Simulation summary

formula & space group & case & theory & remark & surface formation energy [J/m²] \\
\hline
Al₄P₂AsSb (112̄0) & P3m1, trigonal & 10.0-Å-thick slab & hybrid DFT (HSE06) & - & 0.63 \\
Cr₂As (100) & P4/nmm, tetragonal & 7.0-Å-thick slab & MS0 & doubtful: it includes the strain energy of another functional's geometry & 1.54 \\